Task: estimate the rev-vdW-DF2 result for scission of chemisorbed Mo(C₆H₆) into adsorbed Mo and adsorbed C₆H₆ on Si-terminated Mo₃Si(110) (remark: this method missed its lab check; a much lower path may exist; DFT didn't follow the whole path).
Answer: forward barrier Ea,fwd, referenced to the adsorbed reactant 2.46 eV

Task: estimate the optB88-vdW//rev-vdW-DF2 result for dissociation of adsorbed NH₃ into NH₂* and H* on Si-terminated C54 TiSi₂(111) (remark: the same calculation in rev-vdW-DF2 missed its lab check).
Answer: forward barrier Ea,fwd, referenced to the adsorbed reactant 0.95 eV and transition-state energy referenced to the vapour-phase reactant 0.26 eV

Task: estimate the r²SCAN+rVV10//rev-vdW-DF2 result for the dissociation of adsorbed SiHCl₂ into adsorbed SiHCl and Cl on the Ni/Si-terminated NiSi(111) surface (remark: the same calculation in rev-vdW-DF2 missed its lab check).
Answer: forward barrier Ea,fwd, referenced to the adsorbed reactant 0.27 eV

Task: estimate the rev-vdW-DF2 result for the reaction Cu(acac)* → Cu(CH3C(O)CHC(CH2)O)* + H* on Cu(111) (acac: acetylacetonate) (remark: this method missed its lab check).
Answer: forward barrier Ea,fwd, referenced to the adsorbed reactant 1.29 eV

Q: What does r²SCAN+rVV10//rev-vdW-DF2 give for CH₄(ads) → CH₃(ads) + H(ads) on the Co(0001) surface (remark: the same calculation in rev-vdW-DF2 missed its lab check)?
A: The forward barrier Ea,fwd, referenced to the adsorbed reactant is 0.95 eV and the transition-state energy referenced to the vapour-phase reactant is 0.79 eV.

Q: What does rev-vdW-DF2 give for the reaction PFO* → PO* + F* on Rh(111) (remark: this method missed its lab check)?
A: The forward barrier Ea,fwd, referenced to the adsorbed reactant is 0.88 eV.

Task: estimate the rev-vdW-DF2 result for the surface reaction MoO₂(CH₃)Cl_ads → MoO₂Cl_ads + CH₃_ads over Mo(111) (remark: this method missed its lab check).
Answer: forward barrier Ea,fwd, referenced to the adsorbed reactant 0.04 eV

Task: estimate the r²SCAN+rVV10//rev-vdW-DF2 result for decomposition of surface-bound cyclo[C(C(C)(CH₃))CCC(CH₂)CHCH] to adsorbed cyclo[C(C(C)(CH₃))CCC(CH)CHCH] and adsorbed H over Ru(0001) (remark: the same calculation in rev-vdW-DF2 missed its lab check).
Answer: forward barrier Ea,fwd, referenced to the adsorbed reactant 0.87 eV

Task: estimate the optB88-vdW//rev-vdW-DF2 result for CHCHC(ads) → CCHC(ads) + H(ads) on the Ir(211) surface (remark: the same calculation in rev-vdW-DF2 missed its lab check).
Answer: forward barrier Ea,fwd, referenced to the adsorbed reactant 1.31 eV

Q: What does r²SCAN+rVV10//rev-vdW-DF2 give for Al(C₂H₅)Cl* → AlCl* + C₂H₅* on Al-terminated Al₃Ti(110) (remark: the same calculation in rev-vdW-DF2 missed its lab check; the top lies below the separated reactants or products)?
A: The forward barrier Ea,fwd, referenced to the adsorbed reactant is 0.40 eV.

Task: estimate the rev-vdW-DF2 result for the reaction CHOH* → HCO* + H* on Si-terminated TaSi2(10-12) (remark: this method missed its lab check; the surface itself rearranges).
Answer: forward barrier Ea,fwd, referenced to the adsorbed reactant 0.46 eV

Q: What does optB88-vdW//rev-vdW-DF2 give for the reaction Ni(CH2CHCH2)(Cp)* → Ni(Cp)* + CH2CHCH2* on Al/Ni-terminated NiAl(110) precovered with 12.8 Al per nm² (periodic surface cell of 0.94 square nanometres) (remark: the same calculation in rev-vdW-DF2 missed its lab check on clean surfaces' barriers; DFT didn't follow the whole path)?
A: The forward barrier Ea,fwd, referenced to the adsorbed reactant is 0.45 eV and the transition-state energy referenced to the vapour-phase reactant is -0.42 eV.

Q: What does rev-vdW-DF2 give for the reaction Mo(CH3C(CH2)(CH3)N)((CH3)3CN)* → Mo((CH3)3CN)* + CH3C(CH2)(CH3)N* on Si-terminated hexagonal MoSi2(10-11) (remark: this method missed its lab check; the saddle has no imaginary mode on a rigid slab)?
A: The forward barrier Ea,fwd, referenced to the adsorbed reactant is 1.21 eV.

Task: estimate the optB88-vdW//rev-vdW-DF2 result for the dissociation of adsorbed CH₂OH into adsorbed HCHO and H on the N/Ti-terminated TiN(100) surface (remark: the same calculation in rev-vdW-DF2 missed its lab check).
Answer: forward barrier Ea,fwd, referenced to the adsorbed reactant 0.69 eV

Q: What does optB88-vdW//rev-vdW-DF2 give for the dissociation of adsorbed CH₃Br into adsorbed CH₃ and Br on the Al/Sc-terminated Al₃Sc(111) surface (remark: the same calculation in rev-vdW-DF2 missed its lab check)?
A: The forward barrier Ea,fwd, referenced to the adsorbed reactant is 0.40 eV and the transition-state energy referenced to the vapour-phase reactant is -0.30 eV.

Task: estimate the r²SCAN+rVV10//rev-vdW-DF2 result for AlCl₂I(ads) → AlClI(ads) + Cl(ads) on Al-terminated Al₃Ta(110) (remark: the same calculation in rev-vdW-DF2 missed its lab check).
Answer: forward barrier Ea,fwd, referenced to the adsorbed reactant 0.55 eV and transition-state energy referenced to the vapour-phase reactant -2.00 eV

Q: What does RPBE//rev-vdW-DF2 give for CH₂NH* dissociation to CH₂N* + H* over Si-terminated TiSi(210) (lattice constants b < c < a)?
A: The forward barrier Ea,fwd, referenced to the adsorbed reactant is 0.86 eV and the transition-state energy referenced to the vapour-phase reactant is 0.09 eV.

Q: What does optB88-vdW//rev-vdW-DF2 give for the surface reaction SiHF₃* → SiHF₂* + F* on the Si-terminated MnP-type RhSi(011) surface (axes b < a < c) (remark: the same calculation in rev-vdW-DF2 missed its lab check; only an estimate, as no saddle converged)?
A: The forward barrier Ea,fwd, referenced to the adsorbed reactant is 0.07 eV and the transition-state energy referenced to the vapour-phase reactant is -0.25 eV.

Q: What does r²SCAN+rVV10//rev-vdW-DF2 give for the reaction Cu(Me-amd)* → Cu(CH3NC(CH3)NCH2)* + H* on Al-terminated θ-CuAl2(001) (Me-amd: N,N'-dimethylacetamidinate) (remark: the same calculation in rev-vdW-DF2 missed its lab check; the surface itself rearranges)?
A: The forward barrier Ea,fwd, referenced to the adsorbed reactant is 0.56 eV and the transition-state energy referenced to the vapour-phase reactant is -4.27 eV.

Q: What does RPBE//rev-vdW-DF2 give for the reaction SiHI3* → SiI3* + H* on Si-terminated NbSi2(10-12) (remark: an adsorbate has partly split; the path may rise further; only an estimate, as no saddle converged)?
A: The forward barrier Ea,fwd, referenced to the adsorbed reactant is 0.23 eV.

Task: estimate the RPBE//rev-vdW-DF2 result for the reaction Ta((CH3)3CN)(N(CH3)2)(NH3)* → Ta((CH3)3CN)(HN(CH3)2)(NH2)* on N-terminated ε-TaN(10-11).
Answer: forward barrier Ea,fwd, referenced to the adsorbed reactant 1.46 eV

Task: estimate the RPBE//rev-vdW-DF2 result for the reaction Al(CH3)2(Cp)* → Al(CH3)(Cp)* + CH3* on Al-terminated γ-TiAl(110) (remark: the saddle has no imaginary mode on a rigid slab; the reactant is unbound in this method, so this means little; the top lies below the separated reactants or products).
Answer: forward barrier Ea,fwd, referenced to the adsorbed reactant -0.01 eV

Task: estimate the rev-vdW-DF2 result for the dissociation of Mo(NH₂)I₂* into MoI₂* and NH₂* on Mo/N-terminated β-Mo₂N(001) (remark: this method missed its lab check; the program warned about an electronic state; the barrier may be far too high, as the path may not begin at the reactant's lowest pose).
Answer: forward barrier Ea,fwd, referenced to the adsorbed reactant 0.87 eV

Q: What does rev-vdW-DF2 give for CH₃CH(CH₃)OH(ads) → CH₃CH(CH₃)O(ads) + H(ads) on the Ni(111) surface (remark: this method missed its lab check)?
A: The forward barrier Ea,fwd, referenced to the adsorbed reactant is 0.85 eV and the transition-state energy referenced to the vapour-phase reactant is 0.13 eV.